Within r2SCAN+rVV10 shifted to the HSE06 gap, Li2AgOsCl8 (P-1) is found to have a static refractive index n(0) of 2.91, an ion-clamped dielectric constant of 8.45, a refractive index at 589 nm of 1.98, a long-wavelength birefringence of 1.559, a birefringence (λ = 589 nm) of 0.954 and a direct optical absorption onset E_onset at 1 μm⁻¹ of 0.81 eV.
Within r2SCAN shifted to the HSE06 gap, UCm6O12 (R-3) is found to have a static refractive index n(0) of 2.12, an ion-clamped dielectric constant of 4.49, a refractive index at 589 nm of 2.18, a long-wavelength birefringence of 0.032, a birefringence (λ = 589 nm) of 0.033 and a direct optical absorption onset E_onset at 1 μm⁻¹ of 2.66 eV.
TlBeCl3 (#12) was studied in r2SCAN shifted to the HSE06 gap + spin-orbit coupling, where its static refractive index n(0) equals 1.90, its ion-clamped dielectric constant equals 3.63, its refractive index at 589 nm equals 1.95, its long-wavelength birefringence equals 0.028, its birefringence (λ = 589 nm) equals 0.030 and its V-number equals 29.
Within r2SCAN shifted to the HSE06 gap, ordered AlSb0.125As0.875 (#216) is found to have a static refractive index n(0) of 2.89, an ion-clamped dielectric constant of 8.34, a refractive index at 589 nm of 3.17, a direct optical absorption onset E_onset at 1 μm⁻¹ of 2.48 eV, a theoretical E_onset − Eg of 0.83 eV and a direct optical absorption onset E_onset at 10 μm⁻¹ of 3.39 eV.
Within r2SCAN+U shifted to the HSE06 gap, Ga2V4O9 (#15) is found to have a static refractive index n(0) of 2.21, an ion-clamped dielectric constant of 4.90, a refractive index at 589 nm of 2.37, a long-wavelength birefringence of 0.122, a birefringence (λ = 589 nm) of 0.251 and a direct optical absorption onset E_onset at 1 μm⁻¹ of 2.42 eV.
SrCuZn(PO4)2 (#2) was studied in r2SCAN shifted to the HSE06 gap, where its static refractive index n(0) equals 1.69, its ion-clamped dielectric constant equals 2.87, its refractive index at 589 nm equals 1.71, its long-wavelength birefringence equals 0.064, its birefringence (λ = 589 nm) equals 0.071 and its V-number equals 56.
Within r2SCAN+U shifted to the HSE06 gap, usovite-type Ba2CaCuFe2F14 is found to have a static refractive index n(0) of 1.50, an ion-clamped dielectric constant of 2.26, a refractive index at 589 nm of 1.51, a long-wavelength birefringence of 0.007, a birefringence (λ = 589 nm) of 0.007 and a V-number of 84.
Cs2PtCl4 (#123) was studied in r2SCAN+rVV10 shifted to the HSE06 gap, where its static refractive index n(0) equals 1.70, its ion-clamped dielectric constant equals 2.89, its refractive index at 589 nm equals 1.73, its long-wavelength birefringence equals 0.120, its birefringence (λ = 589 nm) equals 0.131 and its V-number equals 36.
ZrNF (#14) was studied in r2SCAN shifted to the HSE06 gap, where its static refractive index n(0) equals 2.30, its ion-clamped dielectric constant equals 5.31, its refractive index at 589 nm equals 2.40, its long-wavelength birefringence equals 0.451, its birefringence (λ = 589 nm) equals 0.541 and its V-number equals 17.
Within r2SCAN shifted to the HSE06 gap, RhSbSe3 (#62) is found to have a static refractive index n(0) of 4.11, an ion-clamped dielectric constant of 16.9, a refractive index at 589 nm of 5.04, a long-wavelength birefringence of 0.225, a birefringence (λ = 589 nm) of 1.191 and a direct optical absorption onset E_onset at 1 μm⁻¹ of 1.51 eV.
Within r2SCAN shifted to the HSE06 gap, Li2BaAs2 (#139) is found to have a static refractive index n(0) of 3.12, an ion-clamped dielectric constant of 9.75, a refractive index at 589 nm of 3.30, a long-wavelength birefringence of 0.541, a birefringence (λ = 589 nm) of 0.476 and a direct optical absorption onset E_onset at 1 μm⁻¹ of 1.17 eV.
Within r2SCAN shifted to the HSE06 gap, BaAuF4 (#140) is found to have a static refractive index n(0) of 1.62, an ion-clamped dielectric constant of 2.62, a refractive index at 589 nm of 1.65, a long-wavelength birefringence of 0.045, a birefringence (λ = 589 nm) of 0.061 and a V-number of 22.
ordered Rb0.5K0.5TlI2 (#10) was studied in r2SCAN shifted to the HSE06 gap + spin-orbit coupling, where its static refractive index n(0) equals 2.03, its ion-clamped dielectric constant equals 4.11, its refractive index at 589 nm equals 2.13, its long-wavelength birefringence equals 0.014, its birefringence (λ = 589 nm) equals 0.022 and its V-number equals 13.
Within r2SCAN+rVV10 shifted to the HSE06 gap, C18H15ClN2 (#2) is found to have a static refractive index n(0) of 1.90, an ion-clamped dielectric constant of 3.62, a refractive index at 589 nm of 2.03, a long-wavelength birefringence of 0.613, a birefringence (λ = 589 nm) of 0.812 and a direct optical absorption onset E_onset at 1 μm⁻¹ of 3.19 eV.
C12H10N4O2 (P21/c) was studied in r2SCAN+rVV10 shifted to the HSE06 gap, where its static refractive index n(0) equals 1.87, its ion-clamped dielectric constant equals 3.50, its refractive index at 589 nm equals 1.94, its long-wavelength birefringence equals 0.345, its birefringence (λ = 589 nm) equals 0.404 and its V-number equals 16.
MnHfBr6 (P-31c) was studied in r2SCAN+U+rVV10 shifted to the HSE06 gap, where its static refractive index n(0) equals 2.01, its ion-clamped dielectric constant equals 4.06, its refractive index at 589 nm equals 2.08, its long-wavelength birefringence equals 0.031, its birefringence (λ = 589 nm) equals 0.037 and its V-number equals 19.
Within r2SCAN shifted to the HSE06 gap, FrKH4 (#1) is found to have a static refractive index n(0) of 1.65, an ion-clamped dielectric constant of 2.73, a refractive index at 589 nm of 1.71, a long-wavelength birefringence of 0.055, a birefringence (λ = 589 nm) of 0.063 and a V-number of 15.
Within r2SCAN+U+rVV10 shifted to the HSE06 gap, CsCdFe2Cl8 (#2) is found to have a static refractive index n(0) of 1.87, an ion-clamped dielectric constant of 3.50, a refractive index at 589 nm of 1.89, a long-wavelength birefringence of 0.037, a birefringence (λ = 589 nm) of 0.031 and a direct optical absorption onset E_onset at 1 μm⁻¹ of 1.26 eV.
Na3LaBi2S6 (#12) was studied in r2SCAN shifted to the HSE06 gap + spin-orbit coupling, where its static refractive index n(0) equals 2.71, its ion-clamped dielectric constant equals 7.35, its refractive index at 589 nm equals 3.10, its long-wavelength birefringence equals 0.214, its birefringence (λ = 589 nm) equals 0.346 and its direct optical absorption onset E_onset at 1 μm⁻¹ equals 2.47 eV.
Within r2SCAN shifted to the HSE06 gap, Rb3NpGe2O8 (C2/m) is found to have a static refractive index n(0) of 1.76, an ion-clamped dielectric constant of 3.11, a refractive index at 589 nm of 1.80, a long-wavelength birefringence of 0.053, a birefringence (λ = 589 nm) of 0.063 and a V-number of 28.
Within r2SCAN shifted to the HSE06 gap, SrEuGe2N4 (#82) is found to have a static refractive index n(0) of 2.26, an ion-clamped dielectric constant of 5.09, a refractive index at 589 nm of 2.35, a long-wavelength birefringence of 0.121, a birefringence (λ = 589 nm) of 0.138 and a direct optical absorption onset E_onset at 1 μm⁻¹ of 3.01 eV.
Within r2SCAN shifted to the HSE06 gap, NaV2SbO8 (#12) is found to have a static refractive index n(0) of 1.91, an ion-clamped dielectric constant of 3.63, a refractive index at 589 nm of 1.95, a long-wavelength birefringence of 0.120, a birefringence (λ = 589 nm) of 0.127 and a V-number of 27.
Within r2SCAN shifted to the HSE06 gap + spin-orbit coupling, CaBi6O4(AsO4)4 (#2) is found to have a static refractive index n(0) of 2.11, an ion-clamped dielectric constant of 4.43, a refractive index at 589 nm of 2.17, a long-wavelength birefringence of 0.050, a birefringence (λ = 589 nm) of 0.059 and a V-number of 23.
Within r2SCAN+rVV10 shifted to the HSE06 gap, ordered Zr0.5Ti0.5S3 (#6) is found to have a static refractive index n(0) of 2.90, an ion-clamped dielectric constant of 8.40, a refractive index at 589 nm of 3.41, a long-wavelength birefringence of 0.316, a birefringence (λ = 589 nm) of 0.813 and a direct optical absorption onset E_onset at 1 μm⁻¹ of 1.68 eV.
Within r2SCAN shifted to the HSE06 gap, Na3Y2AcS6 (#12) is found to have a static refractive index n(0) of 2.17, an ion-clamped dielectric constant of 4.73, a refractive index at 589 nm of 2.27, a long-wavelength birefringence of 0.099, a birefringence (λ = 589 nm) of 0.119 and a V-number of 16.
Within r2SCAN+rVV10 shifted to the HSE06 gap, Na2LiPuCl6 (R3) is found to have a static refractive index n(0) of 1.64, an ion-clamped dielectric constant of 2.69, a refractive index at 589 nm of 1.66, a long-wavelength birefringence of 0.009, a birefringence (λ = 589 nm) of 0.010 and a V-number of 53.
LiGdW2O8 (#13) was studied in r2SCAN shifted to the HSE06 gap, where its static refractive index n(0) equals 2.08, its ion-clamped dielectric constant equals 4.34, its refractive index at 589 nm equals 2.13, its long-wavelength birefringence equals 0.102, its birefringence (λ = 589 nm) equals 0.111 and its V-number equals 31.
TlC3H2S (#2) was studied in r2SCAN shifted to the HSE06 gap, where its static refractive index n(0) equals 2.37, its ion-clamped dielectric constant equals 5.61, its refractive index at 589 nm equals 2.62, its long-wavelength birefringence equals 0.261, its birefringence (λ = 589 nm) equals 0.356 and its direct optical absorption onset E_onset at 1 μm⁻¹ equals 2.55 eV.
Within r2SCAN+rVV10 shifted to the HSE06 gap, C16H16N2 (P21/c) is found to have a static refractive index n(0) of 1.89, an ion-clamped dielectric constant of 3.58, a refractive index at 589 nm of 2.04, a long-wavelength birefringence of 0.572, a birefringence (λ = 589 nm) of 0.801 and a V-number of 6.2.
Within r2SCAN+rVV10 shifted to the HSE06 gap, C5H6ClN3O3 (#14) is found to have a static refractive index n(0) of 1.78, an ion-clamped dielectric constant of 3.18, a refractive index at 589 nm of 1.84, a long-wavelength birefringence of 0.488, a birefringence (λ = 589 nm) of 0.557 and a V-number of 19.
Within r2SCAN+rVV10 shifted to the HSE06 gap, C22H20N6O10Zn (#2) is found to have a static refractive index n(0) of 1.83, an ion-clamped dielectric constant of 3.33, a refractive index at 589 nm of 1.91, a long-wavelength birefringence of 0.581, a birefringence (λ = 589 nm) of 0.719 and a V-number of 11.
C16H20O2 (P-1) was studied in r2SCAN+rVV10 shifted to the HSE06 gap, where its static refractive index n(0) equals 1.78, its ion-clamped dielectric constant equals 3.16, its refractive index at 589 nm equals 1.84, its long-wavelength birefringence equals 0.363, its birefringence (λ = 589 nm) equals 0.436 and its V-number equals 16.